Computed values

At the r2SCAN+rVV10 level, Hf3Te5 (C2/m) shows a theoretical density of 8.47 g/cm3, an energy above the convex hull of competing phases of -2 meV per atom, a cohesive energy of the solid of 5.02 eV atom⁻¹ and a Fermi-level density of states of 0.36 per eV per atom. According to r²SCAN, orthorhombic Ba3Sr2La10Al6Mo4O35 (No. 71) has a theoretical density of 6.55 g/cm3, an energy above the convex hull of competing phases of 78 meV per atom and a cohesive energy of the solid of 6.42 eV atom⁻¹. At the r2SCAN+U level, triclinic Cd4Zn7CoMo12O48 (No. 1) shows a theoretical density of 4.73 g/cm3 and an energy above the convex hull of competing phases of 30 meV per atom. According to r²SCAN, ZrWO4 (P21/c) has a theoretical density of 8.14 g/cm3, an energy above the convex hull of competing phases of 43 meV per atom, a cohesive energy of the solid of 7.05 eV atom⁻¹ and a Fermi-level density of states of 0.09 per eV per atom. At the r²SCAN level, Co3RhSi2 (P21/m) (no spin) shows a theoretical density of 8.42 g/cm3, a cohesive energy of the solid of 5.20 eV atom⁻¹ and a Fermi-level density of states of 0.893 per eV per atom. According to r²SCAN, orthorhombic InTaN (No. 36) has a theoretical density of 10.67 g/cm3, a cohesive energy of the solid of 5.90 eV atom⁻¹ and a Fermi-level density of states of 0.19 per eV per atom. At the r²SCAN level, monoclinic Ca5Fe2N6 (No. 15) shows a theoretical density of 3.58 g/cm3, an energy above the convex hull of competing phases of 37 meV per atom and a cohesive energy of the solid of 4.55 eV atom⁻¹. At the r²SCAN level, Ba5Zr2P3 (P3m1) shows a theoretical density of 3.89 g/cm3, an energy above the convex hull of competing phases of 121 meV per atom, a cohesive energy of the solid of 4.03 eV atom⁻¹ and a Fermi-level density of states of 0.51 per eV per atom.